{"formula": "Ta(NH3)F4* → TaF4* + NH3* on the N-terminated ε-TaN(10-11) surface", "xc": "harmonic transition-state theory on RPBE//rev-vdW-DF2", "remark": "the barrier may be too low, as DFT didn't follow the whole path", "lg(k_fwd/s⁻¹) at 200 °C": 5.4, "lg(k_fwd/s⁻¹) at 300 °C": 6.6, "lg(k_fwd/s⁻¹) at 400 °C": 7.5, "base-10 logarithm of the per-site reverse rate constant in s⁻¹ at 300 °C and unit coverages": 2.4}
{"formula": "H* + BF* → B* + HF* on Rh(211)", "xc": "harmonic transition-state theory on optB88-vdW//rev-vdW-DF2", "remark": "the same calculation in rev-vdW-DF2 missed its lab check on barriers", "log10 k_fwd (s⁻¹ per site, unit coverages) at 200 °C": -7.7, "log10 k_fwd (s⁻¹ per site, unit coverages) at 300 °C": -4.0, "log10 k_fwd (s⁻¹ per site, unit coverages) at 400 °C": -1.5, "base-10 logarithm of the per-site reverse rate constant in s⁻¹ at 300 °C and unit coverages": 8.6}
{"formula": "surface reaction Al(CH3)_ad → Al_ad + CH3_ad on Ru(10-11)", "xc": "harmonic transition-state theory on rev-vdW-DF2", "remark": "this method missed its lab check on barriers", "lg(k_fwd/s⁻¹) at 200 °C": 5.4, "lg(k_fwd/s⁻¹) at 300 °C": 6.5, "lg(k_fwd/s⁻¹) at 400 °C": 7.2, "base-10 logarithm of the per-site reverse rate constant in s⁻¹ at 300 °C and unit coverages": 5.8}
{"formula": "CH2C(N)CH2O(a) → CH2C(N)CHO(a) + H(a) on the Cu(111) facet", "xc": "harmonic transition-state theory on r2SCAN+rVV10//rev-vdW-DF2", "remark": "the same calculation in rev-vdW-DF2 missed its lab check on barriers", "lg(k_fwd/s⁻¹) at 200 °C": 4.0, "lg(k_fwd/s⁻¹) at 300 °C": 5.7, "lg(k_fwd/s⁻¹) at 400 °C": 6.8, "base-10 logarithm of the per-site reverse rate constant in s⁻¹ at 300 °C and unit coverages": 5.3}
{"formula": "reaction IrCp(CO)2* → Ir(cyclo[CCHCHCHCH])(CO)2* + H* on Si-terminated IrSi(011) (axes b < a < c)", "xc": "harmonic transition-state theory on rev-vdW-DF2", "remark": "this method missed its lab check on barriers", "lg(k_fwd/s⁻¹) at 200 °C": 5.5, "lg(k_fwd/s⁻¹) at 300 °C": 7.0, "lg(k_fwd/s⁻¹) at 400 °C": 8.1, "base-10 logarithm of the per-site reverse rate constant in s⁻¹ at 300 °C and unit coverages": 1.3, "log10 of the reaction probability per incident gas molecule at 300 °C": 0.0}
{"formula": "the reaction MoCl* → Mo* + Cl* on Si-terminated hexagonal MoSi2(10-11)", "xc": "harmonic transition-state theory on r2SCAN+rVV10//rev-vdW-DF2", "remark": "the same calculation in rev-vdW-DF2 missed its lab check on barriers", "lg(k_fwd/s⁻¹) at 200 °C": -1.9, "lg(k_fwd/s⁻¹) at 300 °C": 0.6, "lg(k_fwd/s⁻¹) at 400 °C": 2.3, "base-10 logarithm of the per-site reverse rate constant in s⁻¹ at 300 °C and unit coverages": 9.1}
{"formula": "reaction MoHCp(CO)2* → MoH(CO)2* + (Cp)* on Mo(110)", "xc": "harmonic transition-state theory on rev-vdW-DF2", "remark": "this method missed its lab check on barriers; a lower path, on which other bonds change too, may exist; DFT didn't follow the whole path", "lg(k_fwd/s⁻¹) at 200 °C": -7.1, "lg(k_fwd/s⁻¹) at 300 °C": -3.4, "lg(k_fwd/s⁻¹) at 400 °C": -0.8, "base-10 logarithm of the per-site reverse rate constant in s⁻¹ at 300 °C and unit coverages": -2.4}
{"formula": "decomposition of surface-bound CCCC to 2 surface-bound C2 fragments on aluminum/iridium-terminated IrAl(110)", "xc": "harmonic transition-state theory on rev-vdW-DF2", "remark": "this method missed its lab check on barriers", "lg(k_fwd/s⁻¹) at 200 °C": -1.7, "lg(k_fwd/s⁻¹) at 300 °C": 0.9, "lg(k_fwd/s⁻¹) at 400 °C": 2.7, "base-10 logarithm of the per-site reverse rate constant in s⁻¹ at 300 °C and unit coverages": -4.5}